When Al₄AsP₃ (space group #160) is calculated with DFT (r2SCAN) (remark: without LO-TO splitting), the highest phonon wavenumber at q = 0 (without LO–TO splitting) is 465 cm^-1.

When MoO₆TiV (space group #163) (lattice parameters set to TiMoTaO₆ values) is calculated with hybrid DFT (HSE06), the net spin moment is 0.3 μ_B/atom.

When GeHfPt (space group #62) (+1.5% biaxial strain in (010), no Poisson relaxation) is calculated with HSE12s, the theoretical energy gap is 0.0 eV.

We ran SevenNet-0 (machine-learned potential) on CuFOSr (space group #129) and found that its formation energy from the elements is -2.0 eV atom⁻¹.